Simulation summary

When a neutral As vacancy (next to 4 Al and 2 Ga) in GaAl6P3As4 [P-1] (28-atom cell) is calculated with r²SCAN, the density of states within about 0.4 eV of the Fermi level is 0.195 states/eV per atom.

When a (110)-cut slab of BaPdS2 (thickness ~11 Å, Sr replacing the outermost Ba atoms) is calculated with HSEsol, the ionization energy is 4.63 eV.

We ran r²SCAN+rVV10 on P substituting for S in MoSCl3 [P-1] (1 in 8) (remark: doubtful: it includes the strain energy of another functional's geometry) and found that its substitution energy is 0.72 eV.

We ran r²SCAN on a Hf-on-Cu substitution (Hf_Cu) (site 1 of 2) in kesterite Cu2ZnSnSe4 (sublattice concentration 1/10) and found that its lattice constant a is 5.744 Å, its lattice constant c is 11.60 Å, its mean distance from the doped site to its 4 nearest neighbours is 2.528 Å and its change in volume per atom is 3.585 %.

We ran optB88-vdW on neutral Pt on the Pd site (Pt_Pd) (5-fold site) in Ca2PtPd3Al4 [#115] (calculated in a cell of 30 atoms) and found that its density of states within about 0.4 eV of the Fermi level is 0.484 states/eV per atom.

When an YScCS(11-20) slab [#160] (3.6 Å thick film) is calculated with r²SCAN, the mean distance to the nearest neighbour is 2.217 Å, the distance between the film's outermost nuclei is 2.302 Å and the shortest distance between two atoms is 2.058 Å.

When the (10-10) surface of Ti4Ru [R-3m] (8.9 Å film) is calculated with HSE03, the density of states within about 0.2 eV of the Fermi level is 0.695 states/eV per atom.

We ran GGA-PBEsol on a S-on-F substitution (S_F) (site 2 of 3) in K2CrOF5 [#63] (doped with 10% sulfur) and found that its net spin moment of the cell is 3 μB and its largest spin moment on one atom is 0.919 μB.

When a Hf6CN2(11-20) slab [#162] (8.3 Å thick film) is calculated with vdW-DF3-opt2, the work function is 3.69 eV.

When neutral H at an interstitial site (H_i) in NbRhPtZn [#119] (32-atom supercell, elemental reference states) is calculated with MS1 (remark: doubtful: it includes the strain energy of another functional's geometry), the formation energy is 0.75 eV.

When a Fe-on-Co substitution (Fe_Co) (site 1 of 5) in RhCo4 [#187] (doped with 12.5% iron) is calculated with HSE (remark: doubtful: the run may have ended in a false, metastable or unconverged electronic or spin state), the density of states within about 0.4 eV of the Fermi level is 0.294 states/eV per atom, the spin polarisation near the Fermi level is -10.12 %, the net spin moment of the cell is 18.14 μB and the largest spin moment on one atom is 3.292 μB.

We ran PET-OMat-S (machine-learned potential) on AlInGaTe3 [#12] (remark: doubtful: the cell and its end members may not have kept one structure) and found that its energy of mixing from In2GaTe3 and Al2GaTe3 in the C2/m structure is -3.309 meV/atom.

When TaMo3Se6Te2 [P3m1] is calculated with r²SCAN+rVV10, the lattice constant a is 3.398 Å and the lattice constant c is 26.62 Å.

When an Ag-on-Pt substitution (Ag_Pt) (next to 6 Te) in Pt2Te3 [#12] (sublattice concentration 1/12) is calculated with HSE, the substitution energy is 2.21 eV.

We ran GGA-PBEsol on ZrTaC2 [Pmmn] and found that its volume is 11.7 Å³ per atom.

When Ga substituting for Si in Fe2Al3Si [Fd-3m] (1 in 4) is calculated with r²SCAN, the density of states within about 0.4 eV of the Fermi level is 0.544 states/eV per atom.

When Sr2AgCu3P4 [#115] is calculated with r²SCAN, the lattice constant a is 4.224 Å and the lattice constant c is 9.885 Å.

When Ga3Al4N7 [R-3m] is calculated with r²SCAN+D3(BJ)-ATM, the formation energy is -0.95 eV per atom.

We ran HSE on a BaAgP(11-20) slab [#194] (4.4 Å thick film) and found that its calculated band gap is 1.16 eV.

When a CrIrNi(0 1 0) slab [#11] (10.4 Å thick film) is calculated with DFT-LDA, the work function is 5.53 eV.

When a Ni-on-Pt substitution (Ni_Pt) (8-fold site) in YPt3As [#107] (sublattice concentration 1/15) is calculated with N12 (remark: doubtful: it includes the strain energy of another functional's geometry), the substitution energy is 0.10 eV.

We ran r²SCAN+SOC on an Al-on-In substitution (Al_In) in Sc10In3Te3 [#189] (sublattice concentration 1/6) and found that its density of states within about 0.4 eV of the Fermi level is 0.778 states/eV per atom.

When RbAgH2Br4 [#23] is calculated with GGA-PBEsol, the volume is 27.1 Å³ per atom.

When a Hf2S(11-20) slab [#164] (6.8 Å thick film) is calculated with HSE (remark: doubtful: it includes the strain energy of another functional's geometry), the surface energy is 1.88 J/m².